{"compound": "Zn2SeTe", "space_group": "R3m", "system": "-1% biaxial strain in the (0001) plane", "method": "HSE06@PBE", "calculated E_gap [eV]": 1.3, "observed": "unstrained ZnSe0.5Te0.5 (alloy, F-43m): band gap 2.3 eV"}
{"compound": "hexagonal BaBe3O4", "space_group": "P-62c", "method": "r²SCAN", "remark": "doubtful: it includes the strain energy of another functional's geometry", "formation energy [eV per atom]": -3.0}